Computed values

MoReS2Te2 [Imm2], (110) surface, 10.0 Å film
functional: DFT-PBEsol
mean NN distance: 2.449 Å
film thickness measured between the outermost atomic centers: 9.159 Å
shortest interatomic distance: 2.273 Å

(10-10)-oriented As2MoNb surface [P-3m1], 14.4 Å thick layer
functional: DFT-PBEsol
mean NN distance: 2.516 Å
film thickness measured between the outermost atomic centers: 13.60 Å
shortest interatomic distance: 2.400 Å

M'-YTaO4 [P2/c], (010) surface, 5.5 Å film
functional: DFT-PBE
mean NN distance: 1.954 Å
film thickness measured between the outermost atomic centers: 4.563 Å
shortest interatomic distance: 1.847 Å

AuRbS, slab cut parallel to the (100) plane, ca. 10 Å thick, outermost gold exchanged for thallium
functional: DFT-PBEsol
mean NN distance: 2.838 Å
thickness between the outermost atoms: 8.293 Å
substituent–host NN distance in the slab: 2.770 Å

(100)-oriented AuGe2Zn surface [Pmn21], 8.0 Å thick layer
functional: DFT-PBE
mean NN distance: 2.583 Å
film thickness measured between the outermost atomic centers: 6.606 Å
shortest interatomic distance: 2.555 Å

(010)-oriented ordered Zr1.5Ti0.5N surface [Amm2], 11.5 Å thick layer
functional: DFT-PBE
mean NN distance: 2.177 Å
film thickness measured between the outermost atomic centers: 10.50 Å
shortest interatomic distance: 2.095 Å

Sn2CGe [P63mc], (10-10) surface, 6.8 Å film
functional: DFT-PBEsol
mean NN distance: 2.281 Å
film thickness measured between the outermost atomic centers: 6.651 Å
shortest interatomic distance: 2.112 Å

HfTiO4 [P2/c], (001) surface, 7.7 Å film
functional: DFT-PBE
mean NN distance: 1.943 Å
film thickness measured between the outermost atomic centers: 6.111 Å
shortest interatomic distance: 1.823 Å

MgZnO2, (010) film, about 11 Å thick ({10-10} on the underlying hexagonal axes), with Cd for the outermost Mg
functional: DFT-PBEsol
mean NN distance: 1.979 Å
thickness between the outermost atoms: 9.697 Å
substituent–host NN distance in the slab: 2.104 Å

(10-10)-oriented AuCu3Sn4 surface [P-3m1], 11.0 Å thick layer
functional: DFT-PBE
mean NN distance: 2.627 Å
film thickness measured between the outermost atomic centers: 9.508 Å
shortest interatomic distance: 2.510 Å

STeW [P-3m1], two-dimensional structure, 1 layer thick
functional: PBE+D3(BJ)
mean NN distance: 2.526 Å
thickness between the outermost atoms: 3.408 Å
unit-cell edge length a: 3.329 Å

(110)-oriented AgNi2Sn surface [Fm-3m], 6.5 Å thick layer
functional: DFT-PBEsol
mean NN distance: 2.583 Å
film thickness measured between the outermost atomic centers: 4.506 Å
shortest interatomic distance: 2.517 Å